Calculated properties

crystal, space group, system, method, remark, result
HfO2, Pca21, "La on Hf's site next to Ta on Hf's site, charge +1, spin 1/2, about C1 symmetry, nucleus: O with 1 O at 2.07 Å and 4 Hf at 2.19 to 2.32 Å, 2.07 Å from the atom with the most spin", PBEsol on HSE06 geometries, "a lower, rearranged state exists; the electron may be partly the host's own", isotropic ¹⁷O hyperfine coupling a -47.0 MHz; axial ¹⁷O hyperfine coupling b (A∥ = a + 2b) -56.5 MHz; quadrupole coupling eQVzz/h of ¹⁷O -5.19 MHz; net spin on the atom (in its Voronoi cell) 0.355 electrons
Zr diffusion along the Σ7 (21-30)[0001] symmetric tilt grain boundary in hcp Ru, -, -, RPBE, the same calculation in r2SCAN missed its lab check, activation energy including any defect formation (along [0001]) 3.67 eV; activation energy including any defect formation (along [4-510]) 4.73 eV
orthorhombic Hf0.5Zr0.5O2 sandwiched between W(001) electrodes with 6.0 additional O atoms/nm², -, Zr atom (bonded to 6 O at 2.07 to 2.25 Å and 1 F at 2.13 Å; bonded to the added F; 2.8 Å into the orthorhombic Hf0.5Zr0.5O2 from the electrode's outer plane that the polarization points towards) at F on O's site (2.4 Å into the orthorhombic Hf0.5Zr0.5O2 from the electrode's outer plane that the polarization points towards) in a stack, LAK ΔSCF on r2SCAN geometries, "atoms' shifts narrowly missed their lab check; one small model of the interface; the stack has a lower, rebuilt form; without the defect, a final state screened by an electron from the metal, up to 1 eV under the poorly screened one; a final state screened by an electron from the metal, up to 1 eV under the poorly screened one", core-level Zr 3d binding-energy shift (relative to the same atom without the defect) 0.14 eV
splitting of adsorbed CH3C(CH2)(CH3)N into adsorbed CH3C(CH2)CH3 and one nitrogen adatom on Si-terminated Mo3Si(110) with silicon predeposited at an areal density of 14.8 atoms/nm², -, A = 1.35 nm², r2SCAN+rVV10//rev-vdW-DF2, "not checked against measurements; the surface itself rearranges; an adsorbed state may be short-lived; the layer rearranges into a higher form than its reference, and a lower one may exist; the layer rearranges into a lower form than its reference; the layer has a lower arrangement that the search missed", reaction energy (each species adsorbed separately) -0.42 eV
C diffusion along the Mo(110)/Ru(0001) coincidence interface, -, "CSL-type match of 15:16 surface cells, in-plane rotation 24.7°, Ru strain 3% and 0.9%", r2SCAN meta-GGA, this method missed its lab check; an idealized interface, "activation energy including any defect formation (along [-111]) 1.64 eV; activation energy including any defect formation (along [1-12]) 1.64 eV; activation energy in the easiest direction minus the bulk's 0.32 eV; activation energy in the easiest direction minus the bulk's, plus the segregation energy -0.92 eV"
Cl-precovered Mo(321) (7.2 Cl per nm²) with adsorbed Al(CH3)3, -, A = 1.11 nm², rev-vdW-DF2, an adsorbed state may be short-lived, net Bader charge on the adsorbate -0.10 e; work function change on adsorption -0.22 eV; highest harmonic wavenumber of the adsorbate 3045 cm-1
P diffusing outward at the Si/Ti-terminated (131) surface of TiSi2 in the C54 structure, -, "a < b < c, areal density 1.4 P nm⁻², outward hop from the lowest-energy site no deeper than 2.15 Å to the lowest-energy on-surface site", rev-vdW-DF2, "not checked against measurements; a host atom moved far off its site; metastable, as a structure with a displaced host atom lies over 1 eV lower; the saddle leads to a state with a displaced host atom; not the effective barrier, as the route passes a lower minimum that would trap the atom", energy of the saddle point relative to the starting site (without zero-point energy) 0.19 eV
"amorphous multicomponent oxide with In, Ga and Zn cations in a mole ratio of 2:3:1", -, "Ga atom (bonded to 4 O at 1.83 to 1.90 Å), quenched structure 6, no defects", r2SCAN meta-GGA, "such values missed their lab check; a learned potential made the glass; the sign means little, as η is near 1", quadrupole coupling C_Q of ⁷¹Ga 15.0 MHz; field-gradient asymmetry η 0.99
AlH3(N(CH3)3) adsorbed on Al/Co-terminated CoAl(110) precovered with 3.3 PF3 per nm², -, 0.91 nm² cell, rev-vdW-DF2, -, shortest bond from adsorbate Al to surface Co 2.32 Å; shortest bond from adsorbate Al to surface Al 2.56 Å; shortest bond from adsorbate H to surface Co 1.54 Å; shortest bond from adsorbate H to surface Al 1.89 Å; Al-N bond length within the adsorbate 2.00 Å; C-N bond length within the adsorbate 1.49 Å
amorphous Ga-Zn-O with Ga:Zn = 1:2, -, "O atom (neighbours Zn at 1.97 Å (which has 4 O), Zn at 1.97 Å (4 O), Zn at 1.98 Å (4 O), Zn at 2.25 Å (4 O); 2.31 Å from the defect) at an O vacancy (charge 0; the missing O was bonded to 4 Zn; nearest metals Zn at 1.7 Å, Zn at 1.8 Å, Zn at 2.0 Å, Zn at 3.1 Å and Zn at 3.3 Å), 1 eV broadening applied, energy calibrant: measured ZnO peak", LAK with a full core hole on r2SCAN geometries, not checked against measurements; a learned potential made the glass, peak cross-section of the O K-edge absorption (1st of 2 peaks) 0.97 Mb; peak cross-section of the O K-edge absorption (2nd of 2 peaks) 0.57 Mb
BN, F-43m, "C on B's site next to Mg on B's site, charge -1, spin 1/2, about C1 symmetry, nucleus: B with 4 N at 1.54 to 1.59 Å, 2.55 Å from the atom with the most spin", r2SCAN on HSE06 geometries, this charge is never the stable one, quadrupole coupling eQVzz/h of ¹¹B 0.31 MHz; net spin on the atom (in its Voronoi cell) 0.019 electrons
SiC, P6_3mc, "N substituting for C at the Si-core vacancy-type Frank partial dislocation, 4H polytype, b = 1/4[0001], line direction ⟨11-20⟩, fault plane (0001), lowest-energy core found, one defect every 12.3 Å along the line", dielectric-dependent r2SCAN hybrid on r2SCAN geometries, the same calculation in r2SCAN missed its lab check in Si, "binding energy to the dislocation (positive if they attract, charge +1) 0.41 eV"
diamond (C), -, "substitutional Ru (Ru(C)), charge +1, spin 1/2, about D2d symmetry, nucleus: C with 4 C at 1.54 to 1.56 Å, 2.97 Å from the atom with the most spin, mean of 4 alike", HSE06 hybrid DFT, -, principal ¹³C hyperfine value (smallest in size) 0.22 MHz; principal ¹³C hyperfine value (middle in size) -1.94 MHz; principal ¹³C hyperfine value (largest in size) -2.06 MHz; core-polarization part of the isotropic ¹³C hyperfine coupling 0.08 MHz
adsorbate-free (111) surface of CoSi2 with Si/Co/Si as its top three atomic layers, -, "C atom (bonded to 3 H and N; one of 6 alike) of intact adsorbed ZrCp(NMe2)3, surface coverage 0.91 nm⁻²", r2SCAN+rVV10, "partly dissociated, with a bond stretched by over 18%", shortest bond length C-H 1.09 Å; longest bond length C-H 1.10 Å
"Nb_Mg-doped MgZnO2 (Pmc21) at 6.25% site fraction, 1.3×10²¹ Nb/cm³", -, "long-range-ordered alloy, regularly spaced neutral dopants, constrained to the pristine r2SCAN cell, no SO coupling", TASK on r2SCAN geometries, not checked against measurements, mean energy of the minority-spin Nb d level in the conduction band (above the valence band edge) 6.49 eV; bottom of the minority-spin Nb d level in the conduction band (above the valence band edge) 6.14 eV; top of the minority-spin Nb d level in the conduction band (above the valence band edge) 7.04 eV; filling of the minority-spin Nb d level in the conduction band 0.0 %; share on Nb of the minority-spin Nb d level in the conduction band 59 %
RhAl(110)/Pca2_1-ZrO2(001)/RhAl(110) heterostructure under short-circuit boundary conditions, -, "8 cation planes thick, CsCl-type RhAl strained to fit the film, abrupt single-domain model, polarization counted from cubic fluorite, polarized from bottom to top, with one O moved from the film's outermost layer into the electrode at the bottom interface, one per 80 Å², neutral cell", r2SCAN+rVV10, not checked against measurements; the moved atom left the layer that it was put in, distance from the moved O to the nearest Al (after relaxation) 1.81 Å